Compound & Symmetry & Method & ΔH$_f$ [eV atom⁻¹] & experiment \\
\hline
tetragonal vanadium(V) oxide & No. 85 & r2SCAN+rVV10 & -2.51 & V2O5 (Pmmn): formation enthalpy = -373 kcal/mol (298 K) \\